DFT-r2SCAN gives a neutral missing P atom (V_P) in rhodium triphosphide [Im-3, No. 204] (periodic cell with 32 atoms) a mean outward relaxation of the nearest neighbours around the defect of 0.050 angstrom and a largest atomic shift in the host crystal of 0.322 angstrom.

DFT (LDA) gives Ca₁₀InHg₅ [Cm, No. 8] (middle one of the dopant pairs) a density of states N(E) averaged over approximately E_F ± 0.4 eV of 0.938 states/eV per atom.

BLYP predicts that Mg replacing Li (Mg_Li) (site 2 of 2) in Li₂CaPbCl₆ [R3, No. 146] (1-in-8 replacement) has a net magnetic moment of the simulation cell (spin only) of 1 μB and a largest local magnetic moment (spin contribution) of 0.653 μB.

rev-vdW-DF2 predicts that Si₄CGe₃ [P3m1, No. 156] has a density of states N(E) averaged over approximately E_F ± 0.2 eV of 0.108 states/eV per atom.

HSE06+D3(BJ) gives SbAs₃ [Fdd2, No. 43] a calculated band gap of 0.00 eV.

DFT-PBEsol gives Ga replacing Ge (Ga_Ge) (next to 4 Co, 1 Pd and 4 Pt) in PdPtCo₂Ge₂ [P4mm, No. 99] (1-in-8 replacement) a substitution energy of 0.18 eV.

DFT-r2SCAN gives Mn2RuZnN [P4/mmm] a density of states N(E) averaged over approximately E_F ± 0.4 eV of 0.547 states/eV per atom and a largest local magnetic moment (spin contribution) of 3.177 μB.

DFT-r2SCAN predicts that In replacing Pd (In_Pd) (site 4 of 4) in Y₂ZrPd₉ [P4/mmm, No. 123] (1-in-18 replacement) has a lattice parameter a of 4.065 angstrom, a unit-cell parameter c of 12.38 angstrom, a mean dopant–neighbour distance over the 12 closest atoms of 2.929 angstrom and a change in average atomic volume of 1.699 %.